Ba2Mn2FeCoP4 in C222 (at p = 9 GPa) was studied in r²SCAN+SOC, where its density of states N(E) averaged over approximately E_F ± 0.2 eV equals 0.618 states/eV per atom. Within GGA-PBEsol, CaNiN in P42/mmc is found to have a density of states N(E) averaged over approximately E_F ± 0.2 eV of 0.447 states/eV per atom. Within r²SCAN+D3(BJ)-ATM, MgScInAl in Pmmm is found to have a density of states N(E) averaged over approximately E_F ± 0.2 eV of 0.302 states/eV per atom, a mean Fermi speed of 7.637 10⁵ m/s, a direction-averaged ω_p of 5.051 eV and a product of resistivity and electron mean free path, averaged over directions of 16.21 10⁻¹⁶ Ω m². Within GGA-PBEsol, NiSb2 in Pnnm is found to have a density of states N(E) averaged over approximately E_F ± 0.2 eV of 0.423 states/eV per atom and a direction-averaged ω_p of 5.171 eV. Within HISS, titanium monoarsenide in P-6m2 is found to have a density of states N(E) averaged over approximately E_F ± 0.2 eV of 0.142 states/eV per atom, a spin polarization near E_F of 62.28 % and a highest spin moment of any atom of 0.786 Bohr magnetons. Within r²SCAN, HfMg5 in Cmmm is found to have a density of states N(E) averaged over approximately E_F ± 0.2 eV of 0.606 states/eV per atom. dinickel phosphide in I4/mcm (at p = 8 GPa) was studied in r²SCAN+SOC, where its density of states N(E) averaged over approximately E_F ± 0.2 eV equals 0.625 states/eV per atom. Within HSE, Y4RuAg3 in P4/mmm is found to have a density of states N(E) averaged over approximately E_F ± 0.2 eV of 0.557 states/eV per atom.